Experimentally, SrSnF6 (Fm-3m) has a = 8.594 Å (ordered ReO3 type, cubic, form listed for 953 K and below). According to HSE06, SrSnF6 [Fm-3m] has an a-axis length of 8.768 Å, a ρ_calc of 3.157 g/cm³ and a nearest-neighbor distance averaged over all atoms of 2.024 Å.
According to PET-OMat-S (machine-learned potential), trigonal NaAgCdS2 [P3m1] (remark: without LO-TO splitting) has a highest-frequency Γ mode without LO–TO splitting of 224 cm⁻¹.
At the r²SCAN level, MgCdSTe [P3m1] shows an atomic volume of 29.1 Å3/atom.
At the GGA-PBEsol level, rhombohedral MgHg3ZnTe5 [R3m] (uniaxial [11-20] strain of +2.4%, laterally clamped) (remark: without LO-TO splitting) shows a highest-frequency Γ mode without LO–TO splitting of 251 cm⁻¹.
According to PET-OMat-S (machine-learned potential), TaRhSn [F-43m] has an atomic volume of 19.8 Å3/atom.
According to r²SCAN, α-Zn2V2O7 [C2/c] (sheared by +0.75% between the [010] and [100] axes) (remark: without LO-TO splitting) has a highest-frequency Γ mode without LO–TO splitting of 979 cm⁻¹.
According to HSE06, cubic Sc2ZnPd [Fm-3m] (remark: without LO-TO splitting) has a highest-frequency Γ mode without LO–TO splitting of 233 cm⁻¹.
At the r²SCAN level, orthorhombic Au2GeSSe2 [Cmc21] shows an E_form of -0.18 eV atom⁻¹.
In the lab, unstrained TiS2 (1T, P-3m1) shows a band gap of 0.17 eV. At the rVV10 level, 1T-TiS2 [P-3m1] (+1.12% shear strain between [11-20] and [1-100]) shows a calculated band-gap energy of 0.00 eV.
According to SevenNet-0 (machine-learned potential), tetragonal InAlN2 [I-42d] (under uniaxial strain of -1% in the [001] direction) has an energy difference ΔE with respect to the unstrained lattice of 0.442 meV/atom and a σ (uniaxial, tension positive) of -1.065 GPa.
According to r²SCANh, ScInZnSe3 [Cmcm] has a calculated direct gap Eg,dir of 2.043 eV.
At the HSE06 level, orthorhombic Sc2IrAg [Immm] shows an atomic volume of 18.0 Å3/atom.